| Compound | Symmetry | Functional | Remark | Result |
|---|---|---|---|---|
| FeCr4V5 | P4/mmm | r2SCAN | metallic, and in good metals electrons carry most of the heat | B/G ratio 1.85; compressional wave velocity 5.84 km s⁻¹; transverse elastic wave velocity vt 3.27 km s⁻¹; average sound velocity 3.64 km s⁻¹; T_Debye 465 K; theoretical minimum κL 1.3 W m-1 K-1 |
| K6H2I3Cl | C2/m | r2SCAN+rVV10 | - | dNN(K–H) 3.02 Å; dNN(K–Cl) 3.14 Å; dNN(K–I) 3.39 Å |
| BiCl (bismuth(I) chloride) | C2/m | HSE06 | - | calculated band gap 1.01 eV |
| C10H24GaN3 | P-1 | r2SCAN+rVV10 | - | effective mass of electrons 1.60 mₑ |
| NiCoSc | Imma | r2SCAN | - | ⟨V_Bader⟩(Sc) 10.7 Å³; ⟨V_Bader⟩(Co) 14.9 Å³; ⟨V_Bader⟩(Ni) 15.0 Å³ |
| NbAm2KO6 | C2/m | r2SCAN | - | b-axis hole mass mh,b 4.6 mₑ; mh* along a 49 mₑ |
| C11H14BrNO3 | P21 | r2SCAN+rVV10 | - | formation energy relative to the convex hull 271 meV per atom; cohesive energy 4.62 eV/atom; D_calc 1.64 g/cm^3 |
| C4H10N4S2 | P21/c | r2SCAN+rVV10 | - | formation energy relative to the convex hull 115 meV per atom; cohesive energy 4.13 eV/atom; D_calc 1.41 g/cm^3 |
| AuRb6H2Cl3 | C2/m | r2SCAN+rVV10 | - | mean atomic volume 33.7 Å3/atom |
| Cs5GaBr6 | C2/m | r2SCAN+rVV10 | - | occupied Br 4p band center relative to the valence band maximum -1.16 eV |
| La2Pd3SnGe4 | P-4m2 | r2SCAN | - | ħω_p 3.89 eV; root mean square (RMS) electron velocity on the Fermi surface 6.35 ×10⁵ m/s; resistivity–mean free path product (ρλ) 22.5 ×10⁻¹⁶ Ω m²; minimum plasma energy ħω_p 1.71 eV; highest plasma frequency ωp in any direction 4.60 eV; resistivity–mean free path product along the best axis 16.5 ×10⁻¹⁶ Ω m² |
| C8H18BBr2NO2 | P-1 | r2SCAN+rVV10 | - | first-order pressure coefficient of the electronic gap -70.7 meV/GPa; calculated change in band gap per unit volumetric strain 0.66 eV; calculated logarithmic volume derivative of the minimum direct bandgap 0.60 eV; hydrostatic bulk modulus 9.3 GPa |
| ZnNi2Nb2 | P4/mbm | r2SCAN | - | niobium electric field gradient (Vzz) 5.86 ×10²¹ V/m²; asymmetry parameter η of the Nb EFG tensor 0.42; Nb quadrupolar coupling constant CQ (absolute value) 45.3 MHz; frequency of the uppermost Nb NQR line 7.44 MHz; nickel electric field gradient (Vzz) 3.84 ×10²¹ V/m²; asymmetry parameter η of the Ni EFG tensor 0.23 |
| GaAuSrBa | Amm2 | r2SCAN | - | optical dielectric constant (real part, 633 nm) -2.4; imaginary part of the dielectric function at 633 nm 9.0 |
| CsAg2Br2F | P21/m | r2SCAN+rVV10 | - | effective hole mass 4° away from the [10−1] direction 1.3 mₑ; b-axis hole mass mh,b 1.8 mₑ; effective hole mass 3° away from the [101] direction 2.1 mₑ |
| LaRh3Sn2 | P6mm | r2SCAN | - | dNN(Rh–Sn) 2.66 Å; dNN(La–Rh) 3.03 Å |